First-principles data

Compound & Space group & Theory & Result \\
\hline
NaAc(CN$_{2}$)$_{2}$ & I422, #97 & r2SCAN shifted to the HSE06 gap & direct absorption onset at α = 1 μm⁻¹ 5.02 eV; calculated offset of the absorption onset above the band gap 0.36 eV; direct absorption onset at α = 10 μm⁻¹ 5.37 eV; 589 nm absorption coefficient due to k-conserving transitions 0.00 per μm; maximum theoretical PV efficiency for a 0.5-micrometer-thick absorber (direct absorption only) 0.0 % \\
ordered Rb$_{0.5}$K$_{0.5}$HgBr$_{3}$ & R3, #146 & r2SCAN+rVV10 & number of 4p electrons per rubidium atom in filled states 6.0; barycentre of the filled part of the Rb 4p band referenced to the valence band edge E$_{v}$ -9.66 eV; number of 3p electrons per potassium atom in filled states 6.0; barycentre of the filled part of the K 3p band referenced to the valence band edge E$_{v}$ -12.63 eV; number of 5d electrons per mercury atom in filled states 10; barycentre of the filled part of the Hg 5d band referenced to the valence band edge E$_{v}$ -5.99 eV \\
Ca(SH)I & P6$_{3}$mc, #186 & r2SCAN+rVV10 & electron DOS effective mass 1.8 m_0; conduction band effective density of states N$_{c}$ at 300 K 5.9e+19 cm^-3; energy separation to the next conduction band 0.13 eV; hole mass 1.4 m_0; valence band DOS mass 2.4 m_0; N$_{V}$ (300 K) 9.3e+19 cm^-3 \\
Pb$_{2}$NiUS$_{5}$ & Cmc2$_{1}$, #36 & r2SCAN & number of 6s electrons per lead atom in filled states 1.9; lead 6s band centre (filled states only, Fermi level at zero) -7.74 eV; number of 6p electrons per lead atom in filled states 1.4; number of 3d electrons per nickel atom in filled states 8.5; nickel 3d band centre (filled states only, Fermi level at zero) -2.56 eV; number of 6d electrons per uranium atom in filled states 2.5 \\
Mn$_{5}$(SO$_{3}$)$_{2}$(SO$_{4}$)(OH)$_{4}$·2H$_{2}$O & P2$_{1}$/m, #11 & r2SCAN+U & spin splitting between the valence band edges 0.28 eV; onset of opposite-spin states above the bottom of the conduction band 0.12 eV \\
Ti4InC2Se & P-6m2 & r2SCAN & absorptive part of the interband relative permittivity at 0.5 eV 52; absorptive part of the interband relative permittivity at 0.75 eV 48; absorptive part of the interband relative permittivity at 1 eV 34; absorptive part of the interband relative permittivity at 1.25 eV 28; absorptive part of the interband relative permittivity at 1.5 eV 19; absorptive part of the interband relative permittivity at 2 eV 19 \\
Hf2FeCo3 & R-3m & r2SCAN & Hf-site V$_{zz}$ 1.96 ×10²¹ V/m²; asymmetry parameter η of the Hf EFG tensor 0.00; Hf quadrupolar coupling constant C$_{Q}$ (absolute value) 160 MHz; highest zero-field quadrupole resonance frequency of the Hf nuclei 34.3 MHz; Fe-site V$_{zz}$ -1.34 ×10²¹ V/m²; asymmetry parameter η of the Fe EFG tensor 0.00 \\
TiTaGaC & P6$_{3}$mc, #186 & r2SCAN & ε$_{1}$ at 633 nm 4.6; Im(ε) at 633 nm 19 \\